DFT results

We ran r2SCAN on As substituting for N (site 1 of 2) in Ti4AlN3 in P63/mmc (16.7% As) and found that its theoretical HOMO-LUMO energy gap ΔEHL is 0.000 eV.
We ran PW91 on an In dopant on a Ga site (next to 4 As) in Ga₃As₂Sb in I-4m2 (on 1 of 15 sublattice sites) (remark: doubtful: it includes the strain energy of another functional's geometry) and found that its ΔE_sub is 0.2 eV.
When a sheet of 3R-NbS₂ (layer count 3) is calculated with rev-vdW-DF2, the cleavage energy is 0.5 J m⁻².
We ran SevenNet-0 (machine-learned potential) on a Zn dopant on an Al site in aluminum gallium arsenide AlGaAs₂ in P4/mmm (on 1 of 8 sublattice sites) and found that its ΔE_sub is 0.3 eV.
We ran r2SCAN on NaAu in Pm-3m and found that its volume is 21 Å³ per atom.
When Mn2SeSO8 in Amm2 is calculated with LDA+U, the hole effective mass (harmonic mean over directions) is 1.091 m_e and the largest local spin magnetic moment μ_spin is 4.526 μ_B.
When a BAlAsBi(11-20) slab in R3m (film 5.9 angstroms in thickness) is calculated with HSE06@PBE (remark: doubtful: the step to a band edge, which was taken from another method's bands, may not hold here), the theoretical smallest direct gap is 0.489 eV.
When Mo substituting for W in Na2WO4 in Fd-3m (1 in 4) is calculated with vdW-DF (remark: doubtful: it includes the strain energy of another functional's geometry), the ΔE_sub is 0.8 eV.
We ran RPBE on a sheet of Al₃Ga₅Te₂Se₂S₄ (remark: doubtful) and found that its electron affinity χ is 3.5 eV.
We ran LDA on a Ge dopant on a P site (next to 3 Ba and 6 Li) in lithium barium phosphide LiBaP in P31m (on 1 of 9 sublattice sites) and found that its total spin magnetic moment of the cell is 0.915 μ_B and its largest local spin magnetic moment μ_spin is 0.328 μ_B.
We ran LDA on neutral Sc on the Y site (site 3 of 3) in yttrium scandium gallium nitride Y₃Sc₂GaN₆ in P3m1 (36-atom simulation cell) and found that its theoretical maximum gap around the Fermi energy is 0.243 eV and its theoretical HOMO-LUMO energy gap ΔEHL is 0.243 eV.
When F substituting for O (6-fold site) in hexagonal La2O3 in P-3m1 (under +1% of biaxial strain in the (0001) plane, 1 in 18) is calculated with LDA (remark: doubtful), the total spin magnetic moment of the cell is 0.000 μ_B and the largest local spin magnetic moment μ_spin is 0.000 μ_B.
When a (10-11) film of calcium zinc antimonide CaZn₂Sb₂ (approximately 14 Å thick, with Cd on the outermost Zn sites) is calculated with r2SCAN, the ionisation energy is 4.1 eV.
When zinc-blende AlP in F-43m is calculated with mBJ, the theoretical maximum gap around the Fermi energy is 2.450 eV and the theoretical HOMO-LUMO energy gap ΔEHL is 2.450 eV. As measured, it has a band gap of 2.42 eV (zincblende, 300 K, indirect).
When a (11-20) slab of rubidium scandium oxide RbScO₂ in R-3m (film 8.0 angstroms in thickness) is calculated with LDA, the electron affinity χ is 1.4 eV.
We ran MACE-MPA-0 (machine-learned potential) on a neutral O vacancy (site 2 of 3) in o-P₂O₅ (42-atom simulation cell, P-rich chemical potentials) and found that its E_f is 1.9 eV.